Computed values

PBE run on orthorhombic Mn₃Fe₂Ni in Pmm2, no. 25 (remark: doubtful) finished: electronic DOS in a window of about ±0.2 eV centered on the Fermi energy = 1.061 states/eV per atom, near-E_F spin polarization = 24.97 %, largest on-site spin moment = 1.807 μB
PBE run on SnGe2SiS5 in Cm finished: formation energy per atom = -0.27 eV atom⁻¹
PBE run on Nb₅S₈, 2D slab, +1.6% equibiaxial in-plane strain finished: mean nearest-neighbour distance = 2.486 Å, vertical distance between the top and bottom atoms = 9.505 Å, distance from niobium to the closest atom in its first coordination shell = 2.465 Å, distance from Nb to its farthest first-shell neighbor = 2.544 Å
PBE run on rhombohedral ordered Zn₀.₅Hg₀.₅S₀.₅Te₀.₅ in R3m, no. 160 finished: lowest optical phonon frequency at Γ (imaginary shown as negative) = 22.38 cm⁻¹
LDA run on rhombohedral RuRh in R3̄m, no. 166 (remark: doubtful: it includes the strain energy of another functional's geometry) finished: formation energy per atom = 0.09 eV atom⁻¹
r2SCAN+D3(BJ) run on trigonal ordered In₀.₂₅Ga₀.₇₅Se₀.₇₅S₀.₂₅ in P3m1, no. 156 finished: unit-cell edge length a = 3.770 Å, cell length c = 16.18 Å, density = 4.944 g/cc, mean nearest-neighbour distance = 2.468 Å, distance from gallium to the closest atom in its first coordination shell = 2.391 Å, distance from Ga to its farthest first-shell neighbor = 2.611 Å
vdW-DF-C09 run on α-cristobalite SiO2 in P41212 finished: formation energy per atom = -2.75 eV atom⁻¹ [lab value: formation enthalpy -909 kJ/mol (α-cristobalite, 298 K)]
PBEsol run on WS₂, 2D slab, +1.5% in-plane uniaxial strain perpendicular to the shortest lattice vector finished: elastic strain energy = 2.902 meV per atom, 2D uniaxial stress σ (positive in tension) = 2.140 N/m
HSE06 run on cubic ordered BaZr₀.₅Ti₀.₅O₃ in Fm3̄m, no. 225 finished: calculated minimum direct band gap = 3.879 eV
SevenNet-l3i5 (machine-learned potential) run on orthorhombic WRuIr₂O₈ in Pmmm, no. 47, -3% isotropic strain within the (001) plane finished: average volume per atom = 10.8 Å3/atom
PET-OMat-S (machine-learned potential) run on tetragonal IrRh₄Al₅ in P4/m, no. 83 finished: average volume per atom = 13.5 Å3/atom
LDA run on Sc6InN7 in R-3m (remark: doubtful: it includes the strain energy of another functional's geometry) finished: formation energy per atom = -2.03 eV atom⁻¹
LDA run on monoclinic InAlSe₂Te in Cm, no. 8, +1.5% uniaxial strain parallel to [100] finished: electronic DOS in a window of about ±0.2 eV centered on the Fermi energy = 0.131 states/eV per atom
revPBE run on hexagonal CdIn₂SnO₆ in P6̄m2, no. 187 finished: calculated energy gap = 0.00 eV
PBE run on wurtzite BeSe in P63mc, -1.5% biaxial strain in the (0001) plane finished: calculated energy gap = 3.03 eV [lab value: unstrained BeSe (F-43m): band gap 4.2 eV]
PBE run on ordered Hf₀.₅Zr₀.₅SeTe, 2D slab, uniaxial ε = +2% along the shortest lattice translation finished: in-plane transverse strain = -0.426 %